First-principles data

tetragonal Si$_{3}$C (space group P$\bar{4}$m2), ε$_{biax}$ = +2.4% in the (001) plane by r²SCAN+D3(BJ) -> DOS within ~0.2 eV of E$_{F}$ 0.054 states/eV per atom
orthorhombic W$_{6}$Mo intermetallic (space group Fmmm) by r2SCAN -> DOS within ~0.2 eV of E$_{F}$ 0.434 states/eV per atom
rhombohedral iron cobalt silicide Fe$_{3}$Co$_{3}$Si$_{2}$ (space group R3m), +1% biaxial strain parallel to (0001), zero out-of-plane strain by LDA -> DOS within ~0.2 eV of E$_{F}$ 0.770 states/eV per atom, spin polarisation near the Fermi level -33.45 %, highest spin moment of any atom 2.521 μB, strain energy E$_{s}$ 3.621 meV per atom, average in-plane stress (tensile positive) 5.818 GPa
trigonal ordered Si$_{1.5}$Ge$_{0.5}$C (space group P3m1) by LDA -> DOS within ~0.2 eV of E$_{F}$ 0.173 states/eV per atom
monoclinic nickel aluminum bismuth antimonide Ni$_{4}$Al$_{2}$BiSb (space group Pm) by LDA (VWN) -> DOS within ~0.2 eV of E$_{F}$ 0.403 states/eV per atom
chromium selenide CrSe$_{2}$, 2D form, constrained to the VSe$_{2}$ lattice by LDA -> DOS within ~0.2 eV of E$_{F}$ 0.721 states/eV per atom, highest spin moment of any atom 0.000 μB
trigonal NbMoSeTe$_{3}$ (space group P3m1) by rev-vdW-DF2 -> DOS within ~0.2 eV of E$_{F}$ 0.670 states/eV per atom
cubic Ir$_{3}$Pt intermetallic (space group Pm$\bar{3}$m) by rVV10 -> DOS within ~0.2 eV of E$_{F}$ 1.430 states/eV per atom, shear modulus (VRH average) 152.3 GPa, E$_{Hill}$ 389.2 GPa, single-crystal elastic constant C11 453.6 GPa, single-crystal elastic constant C12 211.8 GPa, single-crystal elastic constant C44 177.7 GPa
rhombohedral Li$_{4}$Cd$_{2}$PbSn intermetallic (space group R$\bar{3}$m) by PBE -> DOS within ~0.2 eV of E$_{F}$ 0.330 states/eV per atom
orthorhombic MnFePtNi intermetallic (space group Pmmm) by PBE -> DOS within ~0.2 eV of E$_{F}$ 1.088 states/eV per atom, spin polarisation near the Fermi level -42.23 %, highest spin moment of any atom 3.339 μB
hexagonal ordered Ti$_{0.5}$Hf$_{0.5}$C (space group P6$_{3}$mc) by SCAN (remark: doubtful) -> DOS within ~0.2 eV of E$_{F}$ 0.061 states/eV per atom
hexagonal BiNi intermetallic (space group P6$_{3}$/mmc), constrained to the BiPd lattice by PBEsol -> DOS within ~0.2 eV of E$_{F}$ 0.729 states/eV per atom, highest spin moment of any atom 0.000 μB